Rb$_3$Ag$_2$CdCl$_9$ (P$\bar{3}$m1, #164); r2SCAN+rVV10; permittivity at 633 nm (ε1): 0.30; permittivity at 633 nm (ε2): 0.54
Mn$_4$Co$_3$Ru (Pmmm, #47); r²SCAN; permittivity at 633 nm (ε1): 7.8; permittivity at 633 nm (ε2): 16
Sc$_3$Ni$_8$In (R3m, #160); r²SCAN; permittivity at 633 nm (ε1): -8.0; permittivity at 633 nm (ε2): 18
Sr$_2$AuAl$_7$ (P4mm, #99); r²SCAN; permittivity at 633 nm (ε1): -1.0; permittivity at 633 nm (ε2): 29
LaIr$_6$Ge$_6$ (P6/mmm, #191); r²SCAN; permittivity at 633 nm (ε1): 6.1; permittivity at 633 nm (ε2): 18
SrMg6In2 (P4/mmm); r²SCAN; permittivity at 633 nm (ε1): -20; permittivity at 633 nm (ε2): 21
SrCu$_2$SeS (Cmcm, #63); r²SCAN; permittivity at 633 nm (ε1): 8.3; permittivity at 633 nm (ε2): 9.6
TaNiB$_3$ (Cmcm, #63); r²SCAN; permittivity at 633 nm (ε1): 4.1; permittivity at 633 nm (ε2): 22
Ti$_4$Mn$_3$Rh (Pmmm, #47); r²SCAN; permittivity at 633 nm (ε1): 2.6; permittivity at 633 nm (ε2): 22
La$_2$NiAg (P4/mmm, #123); r²SCAN; permittivity at 633 nm (ε1): -1.3; permittivity at 633 nm (ε2): 18
ScWSi (Pnma); r²SCAN; permittivity at 633 nm (ε1): 8.3; permittivity at 633 nm (ε2): 19
La3ScO (Pm-3m); r2SCAN+rVV10; permittivity at 633 nm (ε1): -15; permittivity at 633 nm (ε2): 21
ZrIn3 (Pm-3m); r²SCAN; permittivity at 633 nm (ε1): 0.21; permittivity at 633 nm (ε2): 20
TbNi₄P₂ (P4₂/mnm); r²SCAN; permittivity at 633 nm (ε1): -2.9; permittivity at 633 nm (ε2): 14
Y$_8$Rh$_3$Pt$_2$ (Cmmm, #65); r²SCAN; permittivity at 633 nm (ε1): -4.0; permittivity at 633 nm (ε2): 14
Ni$_2$CuAuN (P4/mmm, #123); r²SCAN; permittivity at 633 nm (ε1): 7.3; permittivity at 633 nm (ε2): 18
AsTeSe4 (C2/m); r2SCAN+rVV10; permittivity at 633 nm (ε1): 25; permittivity at 633 nm (ε2): 9.7
Sr3Rh2Ge7 (Cmmm); r²SCAN; permittivity at 633 nm (ε1): -6.1; permittivity at 633 nm (ε2): 14
Ba$_4$Zn$_3$Bi$_8$ (P$\bar{4}$m2, #115); r2SCAN+rVV10; permittivity at 633 nm (ε1): 4.9; permittivity at 633 nm (ε2): 6.8
YZrAl$_4$ (F$\bar{4}$3m, #216); r²SCAN; permittivity at 633 nm (ε1): 6.8; permittivity at 633 nm (ε2): 36
Ca$_3$AgSn$_3$Bi$_2$ (P$\bar{6}$2m, #189); r2SCAN+rVV10; permittivity at 633 nm (ε1): -0.24; permittivity at 633 nm (ε2): 14
Ca3AuSi3 (C2/m); r²SCAN; permittivity at 633 nm (ε1): 9.8; permittivity at 633 nm (ε2): 14
ThAsS (P4/nmm, #129); r²SCAN; permittivity at 633 nm (ε1): 1.8; permittivity at 633 nm (ε2): 5.1
MgAg$_2$ (I4/mmm, #139); r²SCAN; permittivity at 633 nm (ε1): -19; permittivity at 633 nm (ε2): 4.2
SrCuBi2 (I4/mmm); r2SCAN+rVV10; permittivity at 633 nm (ε1): -0.94; permittivity at 633 nm (ε2): 3.5
TiRhCu (Pnma, #62); r²SCAN; permittivity at 633 nm (ε1): 7.8; permittivity at 633 nm (ε2): 25
Sr$_2$Au$_3$In$_4$Sn (P$\bar{4}$m2, #115); r²SCAN; permittivity at 633 nm (ε1): -9.1; permittivity at 633 nm (ε2): 16
Sc$_6$Ni$_5$ (Immm, #71); r²SCAN; permittivity at 633 nm (ε1): -0.76; permittivity at 633 nm (ε2): 8.6
Ti$_2$CoNi$_9$ (P4/mmm, #123); r²SCAN; permittivity at 633 nm (ε1): -4.8; permittivity at 633 nm (ε2): 35
rock-salt lanthanum monotelluride; r2SCAN+rVV10; permittivity at 633 nm (ε1): 0.22; permittivity at 633 nm (ε2): 4.5
Mg$_6$Rh$_2$Au (P$\bar{3}$m1, #164); r²SCAN; permittivity at 633 nm (ε1): -3.2; permittivity at 633 nm (ε2): 14
Sr$_3$Ga$_4$Al$_7$ (C2/m, #12); r²SCAN; permittivity at 633 nm (ε1): -1.9; permittivity at 633 nm (ε2): 30